DFT results

| Compound | Space group | Case | Theory | Remark | Maximum zone-center phonon frequency (no LO-TO splitting) [cm^-1] |
|---|---|---|---|---|---|
| rock-salt TiC | Fm-3m | - | r2SCAN | without LO-TO splitting | 516 |
| Ti$_{4}$C$_{3}$N | Pm-3m, No. 221 | uniaxial [001] strain of -1.5% | PET-MAD-S 1.6 (machine-learned potential) | without LO-TO splitting | 627 |
| AlSc$_{3}$N$_{4}$ | P4/mmm, No. 123 | +2.4% strain along the [110] axis, no transverse cell relaxation | PBEsol | without LO-TO splitting | 739 |
| HgCd$_{2}$S$_{2}$Se | P3m1, No. 156 | +1.6% (0001) biaxial strain | r2SCAN | without LO-TO splitting | 276 |